Computed values

We ran r2SCAN on an In atom (bonded to 5 O; 2.72 Å from the defect) at interstitial H (charge +1; as a hydroxyl; nearest metals Ga at 2.4 Å, In at 2.6 Å, In at 2.7 Å, Zn at 2.8 Å and In at 3.0 Å) in amorphous In-Ga-Zn-O (In:Ga:Zn = 3:1:1) (remark: not checked against measurements; a learned potential made the glass; without the cell's charged background, about 0.2 eV higher per unit of positive charge; with the core hole its sign may differ) and found that its initial-state contribution to the In 1s binding energy shift from the average over In atoms in the defect-free film is 0.53 eV and its defect-induced initial-state shift in the In 1s binding energy of the same atom is 0.21 eV.
When an In atom (bonded to 5 O; to 6 O without the defect; 2.60 Å from the defect) at interstitial H (charge -1; as H on metal; nearest metals Ga at 1.6 Å, In at 2.1 Å, In at 2.6 Å, In at 3.2 Å and In at 3.5 Å) in amorphous In-Ga oxide (In:Ga = 2:1) is calculated with r2SCAN (remark: not checked against measurements; a learned potential made the glass; usually not the lowest form at this charge; without the cell's charged background, about 0.2 eV higher per unit of positive charge; with the core hole its sign may differ), the initial-state contribution to the In 1s binding energy shift from the average over In atoms in the defect-free film is 0.09 eV and the defect-induced initial-state shift in the In 1s binding energy of the same atom is 0.16 eV.
When an In atom (bonded to 4 O; to 5 O without the defect; 1.93 Å from the defect) at an O vacancy (charge 0; the missing O was bonded to 2 In and 1 Zn; nearest metals Zn at 1.2 Å, In at 1.9 Å, In at 2.1 Å, Zn at 3.2 Å and Zn at 3.4 Å) in amorphous In-Zn oxide (In:Zn = 1:3) is calculated with r2SCAN (remark: not checked against measurements; a learned potential made the glass; with the core hole its sign may differ), the initial-state contribution to the In 1s binding energy shift from the average over In atoms in the defect-free film is 0.64 eV and the defect-induced initial-state shift in the In 1s binding energy of the same atom is 0.64 eV.
We ran r2SCAN on an In atom (with a share of the trapped electrons; neighbours O at 2.11, 2.20, 2.24 and 2.33 Å; nearest metal In at 2.66 Å; 3.5 Å from the defect) at interstitial H (charge -1; as a hydroxyl; nearest metals Ga at 2.3 Å, Ga at 2.6 Å, In at 2.6 Å, Ga at 2.6 Å and In at 2.7 Å) in a-InGaO (In:Ga = 1:1) (remark: not checked against measurements; a learned potential made the glass; metals trap two of the electrons, and in HSE06 such forms are almost never as stable as charge +1; includes a lasting rearrangement of the glass; without the cell's charged background, about 0.2 eV higher per unit of positive charge; with the core hole its sign may differ) and found that its initial-state contribution to the In 1s binding energy shift from the average over In atoms in the defect-free film is 0.07 eV and its defect-induced initial-state shift in the In 1s binding energy of the same atom is 0.06 eV.
When an In atom (bonded to 6 O; 3.12 Å from the defect) at interstitial H (charge -1; as H on metal; nearest metals In at 1.8 Å, In at 1.9 Å, In at 3.0 Å, In at 3.1 Å and In at 3.1 Å) in amorphous In-Ga oxide (In:Ga = 3:1) is calculated with r2SCAN (remark: not checked against measurements; a learned potential made the glass; usually not the lowest form at this charge; without the cell's charged background, about 0.2 eV higher per unit of positive charge; with the core hole its sign may differ), the initial-state contribution to the In 1s binding energy shift from the average over In atoms in the defect-free film is 0.30 eV and the defect-induced initial-state shift in the In 1s binding energy of the same atom is 0.07 eV.
We ran r2SCAN on an In atom (with a share of the trapped electrons; neighbours O at 2.14, 2.17, 2.21 and 2.39 Å; H at 2.30 Å; nearest metal Zn at 2.88 Å; 1.89 Å from the defect) at an O vacancy with one H 2.6 Å away (charge -1; as H on metal; the missing O was bonded to 2 In and 2 Zn; the metals nearest to the vacant site are Zn at 1.6 Å, In at 1.9 Å, In at 2.1 Å, Zn at 2.5 Å and Zn at 3.5 Å) in amorphous In-Ga-Zn oxide (In:Ga:Zn = 2:1:1) (remark: not checked against measurements; a learned potential made the glass; metals trap two of the electrons, and in HSE06 such forms are almost never as stable as charge +1; without the cell's charged background, about 0.2 eV higher per unit of positive charge; with the core hole its sign may differ) and found that its initial-state contribution to the In 1s binding energy shift from the average over In atoms in the defect-free film is 0.69 eV and its defect-induced initial-state shift in the In 1s binding energy of the same atom is 0.65 eV.
We ran r2SCAN on an In atom (bonded to 5 O and 1 H; to 6 O without the defect; 1.92 Å from the defect) at an O vacancy with one H 3.8 Å away (charge -1; as H on metal; the missing O was bonded to 3 In; the metals nearest to the vacant site are In at 1.8 Å, In at 1.9 Å, In at 2.2 Å, In at 3.5 Å and In at 3.5 Å) in In$_{2}$O$_{3}$ (amorphous) (remark: not checked against measurements; a learned potential made the glass; it may ionize in a larger cell; metals trap two of the electrons, and in HSE06 such forms are almost never as stable as charge +1; without the cell's charged background, about 0.2 eV higher per unit of positive charge; with the core hole its sign may differ) and found that its initial-state contribution to the In 1s binding energy shift from the average over In atoms in the defect-free film is -0.07 eV and its defect-induced initial-state shift in the In 1s binding energy of the same atom is 0.28 eV.
We ran r2SCAN on an In atom (with a share of the trapped electrons; neighbours O at 2.11, 2.16, 2.22, 2.34 and 2.42 Å; nearest metal In at 2.90 Å; 2.87 Å from the defect) at interstitial H (charge -1; as a hydroxyl; nearest metals Zn at 2.3 Å, Zn at 2.4 Å, Zn at 2.5 Å, In at 2.9 Å and Zn at 2.9 Å) in amorphous In-Ga-Zn-O (In:Ga:Zn = 5:1:6) (remark: not checked against measurements; a learned potential made the glass; it may ionize in a larger cell; metals trap two of the electrons, and in HSE06 such forms are almost never as stable as charge +1; includes a lasting rearrangement of the glass; without the cell's charged background, about 0.2 eV higher per unit of positive charge; with the core hole its sign may differ) and found that its initial-state contribution to the In 1s binding energy shift from the average over In atoms in the defect-free film is 0.10 eV and its defect-induced initial-state shift in the In 1s binding energy of the same atom is -0.32 eV.
We ran r2SCAN on an In atom (bonded to 6 O; 2.94 Å from the defect) at interstitial H (charge +1; as a hydroxyl; nearest metals Ga at 2.3 Å, In at 2.6 Å, Ga at 2.7 Å, In at 2.9 Å and In at 2.9 Å) in a-InGaO (In:Ga = 1:5) (remark: not checked against measurements; a learned potential made the glass; without the cell's charged background, about 0.2 eV higher per unit of positive charge; with the core hole its sign may differ) and found that its initial-state contribution to the In 1s binding energy shift from the average over In atoms in the defect-free film is 0.52 eV and its defect-induced initial-state shift in the In 1s binding energy of the same atom is 0.37 eV.
We ran r2SCAN on an In atom (bonded to 5 O; 2.54 Å from the defect) at an O vacancy (charge +2; the missing O was bonded to 1 In, 1 Ga and 1 Zn; nearest metals Ga at 2.2 Å, In at 2.5 Å, Zn at 2.6 Å, In at 3.1 Å and Ga at 3.5 Å) in amorphous In-Ga-Zn-O (In:Ga:Zn = 3:2:1) (remark: not checked against measurements; a learned potential made the glass; without the cell's charged background, about 0.2 eV higher per unit of positive charge; with the core hole its sign may differ) and found that its initial-state contribution to the In 1s binding energy shift from the average over In atoms in the defect-free film is 0.70 eV and its defect-induced initial-state shift in the In 1s binding energy of the same atom is 0.56 eV.
We ran r2SCAN on an In atom (bonded to 6 O; 2.95 Å from the defect) at interstitial H (charge -1; as a hydroxyl; nearest metals Zn at 2.4 Å, Zn at 2.5 Å, In at 2.7 Å, In at 2.9 Å and In at 3.0 Å) in amorphous In-Ga-Zn-O (In:Ga:Zn = 2:1:2) (remark: not checked against measurements; a learned potential made the glass; it may ionize in a larger cell; metals trap two of the electrons, and in HSE06 such forms are almost never as stable as charge +1; includes a lasting rearrangement of the glass; without the cell's charged background, about 0.2 eV higher per unit of positive charge; with the core hole its sign may differ) and found that its initial-state contribution to the In 1s binding energy shift from the average over In atoms in the defect-free film is -0.03 eV and its defect-induced initial-state shift in the In 1s binding energy of the same atom is -0.10 eV.
When an In atom (bonded to 5 O; 3.80 Å from the defect) at an O vacancy (charge +2; the missing O was bonded to 1 In and 3 Zn; nearest metals In at 1.9 Å, Zn at 2.2 Å, Zn at 2.6 Å, Zn at 3.0 Å and Zn at 3.3 Å) in a-InZnO (In:Zn = 1:1) is calculated with r2SCAN (remark: not checked against measurements; a learned potential made the glass; includes a lasting rearrangement of the glass; without the cell's charged background, about 0.2 eV higher per unit of positive charge; with the core hole its sign may differ), the initial-state contribution to the In 1s binding energy shift from the average over In atoms in the defect-free film is 0.07 eV and the defect-induced initial-state shift in the In 1s binding energy of the same atom is 0.09 eV.